{"formula": "monoclinic Th2IBrCl6", "sg": "C2", "case": "start: HSE06", "xc": "derived from G0W0 from HSE06", "G0W0 correction to the HSE06 band gap [eV]": 1.62}
{"formula": "monoclinic BaBiF6", "sg": "C2", "xc": "derived from G0W0 from HSE06", "G0W0 correction to the HSE06 band gap [eV]": 1.83}